First-principles data

crystal, symmetry, case, functional, remark, result
AuAg₄ intermetallic, -, "(110)-oriented slab, about 9 Å thick ({210} on the underlying cubic axes)", BEEF-vdW, -, DOS within ~0.2 eV of EF 0.288 states/eV per atom
Pb3SeTe2, C2/c, "(010) surface, 20.2 Å film", LDA, -, conduction band minimum below the vacuum level 4.45 eV
La2Au2Ga, P4/mbm, "(100) surface, 15.7 Å film", r2SCAN, -, average nearest-neighbor distance ⟨dNN⟩ 2.899 Å; height difference between the highest and lowest nuclei in the film 14.89 Å; separation of the closest pair of atoms 2.683 Å
strontium oxide (SrO₃), "Aea2, no. 41", -, PBEsol, -, cell volume per atom 14.0 Å³/atom
zinc selenide (ZnSe), "R3m, no. 160", "neutral point defect V(Se) (site 4 of 4), 32-atom cell, Se-rich", r2SCAN+D3(BJ), doubtful: it includes the strain energy of another functional's geometry, energy of formation 4.07 eV
AgNi₄Sn intermetallic, "F-43m, no. 216", -, GAM, -, cell volume per atom 13.7 Å³/atom
ZrPt6Cu, P4/mmm, "neutral Pt-on-Zr antisite, 32-atom cell, from the pure elements", HSE06, doubtful: it includes the strain energy of another functional's geometry, energy of formation 5.26 eV
Pd₇ZnAs₂Te₂, "I4/mmm, no. 139", "neutral point defect V(Pd) (10-fold site), 24-atom cell, from the pure elements", r2SCAN, -, energy of formation 1.58 eV